{"compound": "Co", "space_group": "Fm-3m", "system": "Ti-N pair (Ti on Co's site and interstitial N), 108-site supercell", "method": "DFT-r2SCAN", "Ti–N distance in the lowest-energy configuration found [Å]": 1.93}
{"compound": "gas-phase proton-transfer reaction Ti(NH2)3Br + NH3 → Ti(NH2)4 + HBr", "method": "ωB97X-D3(BJ)", "distance between the newly bonded Ti and N atoms in the first product [Å]": 1.89, "Mayer bond order of the new Ti-N bond in the first product": 1.06, "Hirshfeld charge of Ti in the first product [e]": 0.58, "length of the new hydrogen–bromine bond in the second reaction product [Å]": 1.42, "H-Br Mayer BO (bond formed, product 2)": 0.99}
{"compound": "product complex of the gas-phase silylation Ti(N(CH3)2)2Cl2 + Si2H6 → Ti(N(CH3)2)(SiH3)Cl2 + SiH3N(CH3)2", "system": "singlet spin state", "method": "ωB97X-D3(BJ)", "Ti-N internuclear distance for the bond broken in going from reactants to products [Å]": 2.36, "Mayer bond order of the Ti–N bond broken in the reaction": 0.28, "Si···Si separation for the bond broken by the reaction [Å]": 5.39, "Mayer bond order of the Si-Si bond cleaved in the reaction": 0.00, "Ti-Si internuclear distance for the bond formed in going from reactants to products [Å]": 2.51, "Ti–Si Mayer BO (bond made in the reaction)": 0.99}
{"compound": "an intermediate of the gas-phase ligand exchange Ti(N(CH3)2)4 + SiH2Cl2 → TiH(N(CH3)2)3 + SiHCl2N(CH3)2", "system": "singlet, with both the old and the new bonds", "method": "ωB97X-D3(BJ)", "Ti-N internuclear distance for the bond broken in going from reactants to products [Å]": 2.15, "Mayer bond order of the Ti–N bond broken in the reaction": 0.47, "Si-H internuclear distance for the bond broken in going from reactants to products [Å]": 1.61, "Mayer bond order of the Si–H bond broken in the reaction": 0.57, "Ti-H internuclear distance for the bond formed in going from reactants to products [Å]": 1.91, "Ti–H Mayer BO (bond made in the reaction)": 0.34}
{"compound": "the third transition state in the aqueous cleavage of the Ti-N bond of Ti(OH)3-NHTi(OH)3 (a cluster model of the oxidised surface of a nitride of Ti) by two HF", "system": "3 further explicit waters, etchant at 1 mol/L, its parts already together, a path on which the metal first binds the new group; at this point: Ti-N breaks", "method": "B3LYP-D4/C-PCM", "Ti(central)–N(leaving) bond length [Å]": 2.864, "imaginary-mode frequency νi (magnitude) [1/cm]": 53}